Simulation summary

- Bi$_{10}$In$_{12}$AuK$_4$ (I$\bar{4}$3m, #217): r2SCAN+rVV10 volume 35.4 Å³ per atom
- KV$_3$O$_{12}$SeTe (P6$_3$, #173): r2SCAN (remark: without LO-TO splitting) highest-frequency Γ mode without LO–TO splitting 970 cm^-1
- ScBr3Cl6 (R-3): r2SCAN+rVV10 formation enthalpy -1.00 eV atom⁻¹
- CsCl-type RuTi: r2SCAN resistivity ρ at 300 K 5.2 uOhm cm
- NbMgC$_2$O$_5$ (P$\bar{1}$, #2): r2SCAN+rVV10 calculated electronic band gap 1.99 eV
- Ti$_2$BC (C2/m, #12): r2SCAN formation enthalpy -0.94 eV atom⁻¹
- IrCa$_4$N$_3$ (P2$_1$/m, #11): r2SCAN+rVV10 net spin moment 0.00 Bohr magnetons per atom
- Al$_2$NaGe$_2$ (P$\bar{3}$m1, #164): isotropic Eliashberg theory in PBEsol superconducting T$_c$ within the isotropic approximation to Eliashberg theory 1.0 K
- GaZr$_3$ (I$\bar{4}$, #82): r2SCAN calculated electronic band gap 0.00 eV
- RhSr$_2$K (P$\bar{3}$m1, #164): r2SCAN photon-energy span of the optically clear window above the lowest-lying plasmon mode 0.00 eV, width of the photon-energy interval showing hyperbolic behaviour 0.00 eV, CIELAB chroma C*$_{ab}$ 10, lightness L* 74, color coordinate a* -2, b* (yellowness/blueness) 9
- Hf$_2$CaN$_3$ (P6$_3$/mmc, #194), wavelength: 633, thickness: 10: PBEsol minimum ħω_p over polarizations 3.38 eV, optical reflectivity at a wavelength of 633 nm 28 %, −ε$_1$/ε$_2$ at 633 nm 0.00, lightness L* 47, color coordinate a* 24, b* (yellowness/blueness) -14
- Ta$_3$CsTe$_3$ (P2$_1$/m, #11): r2SCAN+rVV10 E$_{hull}$ (compound itself excluded from the hull) 10 meV/atom, DOS at the Fermi level 0.51 per eV per atom